DFT results

Crystal & System & Method & Remark & Overall free-energy barrier ΔG‡ (25 °C, largest climb from the reactants or any earlier minimum) [kJ mol⁻¹] \\
\hline
aqueous cleavage of the Al-O bond of [Al(OH)3-OSi(OH)3]⁻ (a cluster model of a silicate of Al) by H2O2 (keeping its O-O bond) & 3 further explicit waters, etchant at 1 mol/L, an alternative to the lowest path found, a path on which the metal first binds the new group & LC-ωPBE-D3(BJ)/SMD//B3LYP-D4 & this method missed its lab check; the metal has fewer neighbors than in many solids, so may react far more easily than its film; the metal may hold too few waters; ωB97M-V's barriers on metals are below measured ones; forms with a further bridge, which can be much lower, were left out & 80.5 \\